{"formula": "orthorhombic NiPtSi2", "sg": "Pmc21, no. 26", "case": "+3.6% strain applied along the [010] axis", "xc": "SCAN", "electronic DOS in a window of about ±0.2 eV centered on the Fermi energy [states/eV per atom]": 0.279}
{"formula": "hexagonal Ni2P", "sg": "P-62m, no. 189", "xc": "PW91", "electronic DOS in a window of about ±0.2 eV centered on the Fermi energy [states/eV per atom]": 0.643}
{"formula": "cubic Co2Ta", "sg": "Fd-3m, no. 227", "xc": "PBEsol", "electronic DOS in a window of about ±0.2 eV centered on the Fermi energy [states/eV per atom]": 1.399, "degree of spin polarisation around EF [%]": -16.28, "Hill-averaged shear modulus GH [GPa]": 139.4, "aggregate Young's modulus Y (VRH) [GPa]": 357.1, "elastic constant C11 [GPa]": 427.6, "elastic constant C12 [GPa]": 193.5}
{"formula": "cubic FeCo", "sg": "Pm-3m, no. 221", "case": "+2% strain applied along the [111] axis", "experimental value": "unstrained FeCo (CuZn type, Pm-3m): ordered moment 3 μB (for Fe, ordered state)", "xc": "WC", "electronic DOS in a window of about ±0.2 eV centered on the Fermi energy [states/eV per atom]": 0.746, "degree of spin polarisation around EF [%]": -62.29, "maximum atom-resolved spin moment [μB]": 2.730}
{"formula": "tetragonal MoVN2", "sg": "P4/mmm, no. 123", "case": "under 9 GPa pressure", "xc": "revTPSS", "electronic DOS in a window of about ±0.2 eV centered on the Fermi energy [states/eV per atom]": 0.728, "degree of spin polarisation around EF [%]": 14.21}
{"formula": "TiTa2Nb2N5", "sg": "C2/m", "xc": "PBE", "electronic DOS in a window of about ±0.2 eV centered on the Fermi energy [states/eV per atom]": 0.348}
{"formula": "trigonal Mo3ZrN4", "sg": "P-3m1, no. 164", "case": "under +3.38% shear between [1-100] and [0001]", "xc": "PBEsol", "electronic DOS in a window of about ±0.2 eV centered on the Fermi energy [states/eV per atom]": 0.383, "elastic strain energy [meV per atom]": 9.893, "shear stress [GPa]": 9.040}
{"formula": "rhombohedral RuHgP2", "sg": "R3m, no. 160", "case": "under 3 GPa pressure", "xc": "r2SCAN", "electronic DOS in a window of about ±0.2 eV centered on the Fermi energy [states/eV per atom]": 0.719, "mean Fermi velocity ⟨vF⟩ [10⁵ m/s]": 4.100}
{"formula": "tetragonal ordered Ba0.5Sr0.5RuO3", "sg": "P4/mmm, no. 123", "case": "-1.5% (001) biaxial strain", "xc": "PBE", "electronic DOS in a window of about ±0.2 eV centered on the Fermi energy [states/eV per atom]": 0.492, "elastic strain energy [meV per atom]": 7.030, "average in-plane normal stress (+ tensile, − compressive) [GPa]": -5.596}
{"formula": "cubic Cd3Li", "sg": "Pm-3m, no. 221", "xc": "PBEsol", "electronic DOS in a window of about ±0.2 eV centered on the Fermi energy [states/eV per atom]": 0.337, "mean Fermi velocity ⟨vF⟩ [10⁵ m/s]": 11.88, "Hill-averaged shear modulus GH [GPa]": 16.80, "aggregate Young's modulus Y (VRH) [GPa]": 45.25, "elastic constant C11 [GPa]": 62.06, "elastic constant C12 [GPa]": 42.69}
{"formula": "trigonal BiInPdNi3", "sg": "P3m1, no. 156", "xc": "LAK", "electronic DOS in a window of about ±0.2 eV centered on the Fermi energy [states/eV per atom]": 0.563}
{"formula": "tetragonal VNbCSi", "sg": "P4/mmm, no. 123", "xc": "PBE", "electronic DOS in a window of about ±0.2 eV centered on the Fermi energy [states/eV per atom]": 0.668, "mean Fermi velocity ⟨vF⟩ [10⁵ m/s]": 4.327}
{"formula": "hexagonal Ga2La", "sg": "P6/mmm, no. 191", "xc": "LDA", "electronic DOS in a window of about ±0.2 eV centered on the Fermi energy [states/eV per atom]": 0.581, "mean Fermi velocity ⟨vF⟩ [10⁵ m/s]": 4.372}
{"formula": "epsilon-SnAg3", "case": "-1.6% strain applied along the [001] axis", "xc": "PBE", "electronic DOS in a window of about ±0.2 eV centered on the Fermi energy [states/eV per atom]": 0.275, "elastic strain energy [meV per atom]": 0.670, "tension-positive uniaxial stress [GPa]": -0.886}
{"formula": "hexagonal WReS2Se2", "sg": "P-6m2, no. 187", "xc": "vdW-DF", "electronic DOS in a window of about ±0.2 eV centered on the Fermi energy [states/eV per atom]": 0.507, "maximum atom-resolved spin moment [μB]": 0.000}
{"formula": "WC-type VN", "sg": "P-6m2", "xc": "revPBE", "remark": "doubtful", "electronic DOS in a window of about ±0.2 eV centered on the Fermi energy [states/eV per atom]": 0.153}